Simulation summary

Formula; Theory; Remark; E_a from the adsorbed reactant [eV]
Ti(NH)Cl* → Ti(NH)* + Cl* on N/Ti-terminated TiN(100); r²SCAN+rVV10//rev-vdW-DF2; the same calculation in rev-vdW-DF2 missed its lab check; 1.54